[rev-vdW-DF2] hexagonal magnesium tin sulfide MgSnS2 (P-6m2, no. 187): atomic volume = 29.5 A^3/atom
[MACE-MPA-0 (machine-learned potential)] Cs4CaPb3Br12 (Im-3m): formation energy = -1.62 eV atom⁻¹
[WC] orthorhombic cobalt tungsten phosphide CoWP (Pnma, no. 62), +1.5% equibiaxial strain in (001): density of states N(E) averaged over approximately EF ± 0.4 eV = 0.615 states/eV per atom, strain energy = 7.972 meV per atom, mean biaxial stress (tension positive) = 6.935 GPa
[PBEsol] hexagonal indium bismuth sulfide InBiS2 (P-6m2, no. 187), 3 GPa: mean magnitude of the group velocity on the Fermi surface = 4.119 10⁵ m/s
[PBE] Al5NP4 (R3m): atomic volume = 18.7 A^3/atom
[r2SCAN+rVV10] orthorhombic Pb3SnC2Ge2 (Pmm2, no. 25): calculated band gap Eg = 0.00 eV
[PBE] TaCrC2 (P4/mmm), at 5 GPa: density of states N(E) averaged over approximately EF ± 0.2 eV = 0.523 states/eV per atom, mean magnitude of the group velocity on the Fermi surface = 3.438 10⁵ m/s, near-EF spin polarization = 44.36 %, largest local spin magnetic moment μ_spin = 2.096 Bohr magnetons
[PBEsol] Y2TaNbO8 (C2), +0.75% uniaxial strain along [001]: hole eff. mass (directional harmonic avg.) = 1.744 m₀, strain energy = 0.517 meV per atom, longitudinal stress in uniaxial tension (+) or compression (−) = 1.887 GPa
[PET-OMat-S (machine-learned potential)] orthorhombic tantalum niobium silicide TaNbSi2 (Immm, no. 71): modulus of rigidity (Hill average) = 76.59 GPa, E_VRH = 199.0 GPa, Poisson's ratio (Voigt–Reuss–Hill average) = 0.299, longitudinal sound velocity vl (polycrystalline) = 5.574 km/s, polycrystalline shear wave velocity = 2.984 km/s, Debye temperature ΘD from the average sound velocity = 394.4 K
[PBE] TaNb5As3P3 (Cm), +2.4% shear strain between [010] and [001]: calculated band gap Eg = 0.00 eV
[PBEsol] orthorhombic magnesium tin oxide MgSn2O5 (Cmcm, no. 63) (remark: doubtful): hole eff. mass (directional harmonic avg.) = 1.454 m₀
[PBE] orthorhombic vanadium niobium oxide VNbO4 (Cmmm, no. 65), [100] axis strained uniaxially by -3%: density of states N(E) averaged over approximately EF ± 0.2 eV = 0.680 states/eV per atom, near-EF spin polarization = 86.71 %, largest local spin magnetic moment μ_spin = 1.266 Bohr magnetons
[LAK] Co3Ni2Si10 (Immm) (remark: doubtful: it includes the strain energy of another functional's geometry): formation energy = -0.22 eV atom⁻¹
[PET-MAD-S 1.6 (machine-learned potential)] trigonal AlGa2As2Sb (P3m1, no. 156): modulus of rigidity (Hill average) = 36.79 GPa, E_VRH = 91.75 GPa, elastic constant C11 = 114.2 GPa, elastic constant C12 = 35.70 GPa, elastic constant C13 = 29.54 GPa, elastic constant C33 = 126.2 GPa
[rev-vdW-DF2] tungsten molybdenum sulfide WMo2S6, freestanding sheet, in-plane strain: +2.4%, biaxial: valence band maximum below the vacuum level = 5.72 eV
[PBE+U] rhombohedral calcium cadmium chromium oxide Ca3CdCrO6 (R-3c, no. 167): length of lattice vector a = 9.273 Å, lattice constant c = 11.23 Å
[PBE] TiTaCo6 (P4/mmm), -1.5% uniaxial strain along [100]: density of states N(E) averaged over approximately EF ± 0.2 eV = 1.089 states/eV per atom
[PBEsol] cubic scandium titanium nitride Sc3TiN4 (Pm-3m, no. 221) (remark: doubtful): density of states N(E) averaged over approximately EF ± 0.2 eV = 0.159 states/eV per atom
[GFN1-xTB (tight binding)] W2Mo2Se7Te (P3m1): lowest zone-center optical phonon frequency (negative if imaginary) = 14.79 cm-1
[LDA] stannite GaZn2CuSe4: formation energy = -0.58 eV atom⁻¹
[MACE-MPA-0 (machine-learned potential)] orthorhombic cobalt telluride CoTe (Cmcm, no. 63): formation energy = -0.08 eV atom⁻¹ [experiment: CoTe (P63/mmc): formation enthalpy = -38 kJ/mol (298 K)]
[r2SCAN] Li4Nb3Mn3Te2O16 (Cm), +1.2% uniaxial strain along [010] (remark: not the ground state): atomic volume = 12.4 A^3/atom
[SCAN] orthorhombic cobalt nickel boride CoNiB (Fmmm, no. 69): density of states N(E) averaged over approximately EF ± 0.2 eV = 0.524 states/eV per atom, near-EF spin polarization = -34.97 %, largest local spin magnetic moment μ_spin = 1.415 Bohr magnetons
[PBE] Nb4CN3 (Cmmm): density of states N(E) averaged over approximately EF ± 0.2 eV = 0.424 states/eV per atom